HSE06 predicts that Ba<sub>2</sub>BeSiO<sub>2</sub>N<sub>2</sub> (C2, #5) has a calculated band-gap energy of 4.14 eV. r2SCAN+U+rVV10 gives Co<sub>4</sub>(TeO<sub>6</sub>)(TeO<sub>3</sub>)<sub>2</sub> (P-1, #2) a calculated band-gap energy of 0.79 eV. HSE06 gives Lu<sub>2</sub>Ti<sub>3</sub>O<sub>7</sub>S<sub>2</sub> (Pbcm, #57) a calculated band-gap energy of 1.87 eV. HSE06 predicts that (NH<sub>4</sub>)<sub>3</sub>KSn<sub>4</sub>F<sub>12</sub> (P1, #1) has a calculated band-gap energy of 4.78 eV. r²SCAN predicts that Ti<sub>3</sub>PdSb<sub>7</sub> (Pnma, #62) has a calculated band-gap energy of 0.00 eV. HSE06 gives Ag2Au4Ga3Al3O12 (C2/m) (no spin) a calculated band-gap energy of 1.84 eV. HSE06+D3 predicts that SiAsSe (Pnna, #52) has a calculated band-gap energy of 2.73 eV. DD-r2SCANH with spin-orbit coupling predicts that Rb<sub>6</sub>PtTe<sub>2</sub> (Immm, #71) has a calculated band-gap energy of 3.36 eV.